Simulation summary

formula & system & method & remark & result \\
\hline
hydrogen-covered GaN(0001) & neutral B atom on Ga's site, H on three top atoms in four, 1.05 nm² cell & r2SCAN+rVV10 & this method missed its lab check & segregation energy from the fifth atomic layer to the top atomic layer (a covered site) (negative if favourable) -0.43 eV; segregation energy from the fifth atomic layer to the top atomic layer (a threefold site) (negative if favourable) -1.04 eV; total-energy difference E3 − E5 for segregation from the fifth to the third atomic layer -0.20 eV \\
GaN(0001) 2×2 (N adatoms, H-covered) & neutral Sc atom on Ga's site, 1.05 nm² cell & r2SCAN+rVV10 & this method missed its lab check & segregation energy from the fifth atomic layer to the top atomic layer (a covered site) (negative if favourable) 0.73 eV; segregation energy from the fifth atomic layer to the top atomic layer (a site that bears an adatom) (negative if favourable) -0.75 eV; total-energy difference E3 − E5 for segregation from the fifth to the third atomic layer -0.64 eV \\
H-covered AlN(0001)-2×2 with N adatoms & neutral In atom on Al's site, 1.00 nm² cell & r2SCAN+rVV10 & this method missed its lab check & segregation energy from the fifth atomic layer to the top atomic layer (a covered site) (negative if favourable) -0.68 eV; segregation energy from the fifth atomic layer to the top atomic layer (a site that bears an adatom) (negative if favourable) -1.05 eV; segregation energy from the fifth atomic layer to the third atomic layer (negative if favourable) -1.08 eV \\
GaN(0001) 2×2 (N adatoms, H-covered) & neutral Y atom on Ga's site, 1.05 nm² cell & RPBE//r2SCAN+rVV10 & r2SCAN+rVV10 missed its lab check & segregation energy from the fifth atomic layer to the top atomic layer (a covered site) (negative if favourable) 0.33 eV; segregation energy from the fifth atomic layer to the top atomic layer (a site that bears an adatom) (negative if favourable) -1.43 eV; total-energy difference E3 − E5 for segregation from the fifth to the third atomic layer -1.39 eV \\
H-covered GaN(0001) & neutral Be atom on Ga's site, H on three top atoms in four, 1.05 nm² cell & HSE06-D3(BJ)//r2SCAN+rVV10 & r2SCAN+rVV10 missed its lab check; the polar slab has an unscreened field & segregation energy from the fifth atomic layer to the top atomic layer (a covered site) (negative if favourable) -0.58 eV; segregation energy from the fifth atomic layer to the top atomic layer (a threefold site) (negative if favourable) -0.60 eV; total-energy difference E3 − E5 for segregation from the fifth to the third atomic layer -0.06 eV \\
H-covered AlN(0001)-2×2 with N adatoms & neutral Sc atom on Al's site, 1.00 nm² cell & ωB97M-V//r2SCAN+rVV10 & r2SCAN+rVV10 missed its lab check & segregation energy from the fifth atomic layer to the top atomic layer (a covered site) (negative if favourable) 0.24 eV; segregation energy from the fifth atomic layer to the top atomic layer (a site that bears an adatom) (negative if favourable) -1.19 eV; total-energy difference E3 − E5 for segregation from the fifth to the third atomic layer -0.96 eV \\
GaN(0001) 2×2 (N adatoms, H-covered) & neutral Al atom on Ga's site, 1.05 nm² cell & rev-vdW-DF2//r2SCAN+rVV10 & r2SCAN+rVV10 missed its lab check & segregation energy from the fifth atomic layer to the top atomic layer (a covered site) (negative if favourable) 0.41 eV; segregation energy from the fifth atomic layer to the top atomic layer (a site that bears an adatom) (negative if favourable) 0.22 eV; total-energy difference E3 − E5 for segregation from the fifth to the third atomic layer -0.02 eV \\
GaN(0001) 2×2 (N adatoms, H-covered) & neutral Sn atom on Ga's site, 1.05 nm² cell & r2SCAN+rVV10 & this method missed its lab check; the polar slab has an unscreened field & segregation energy from the fifth atomic layer to the top atomic layer (a covered site) (negative if favourable) -0.51 eV; segregation energy from the fifth atomic layer to the top atomic layer (a site that bears an adatom) (negative if favourable) -1.71 eV \\
GaN(0001) 2×2 (N adatoms, H-covered) & neutral Zn atom on Ga's site, 1.05 nm² cell & rev-vdW-DF2//r2SCAN+rVV10 & r2SCAN+rVV10 missed its lab check; the polar slab has an unscreened field & segregation energy from the fifth atomic layer to the top atomic layer (a covered site) (negative if favourable) 0.30 eV; total-energy difference E3 − E5 for segregation from the fifth to the third atomic layer -0.41 eV \\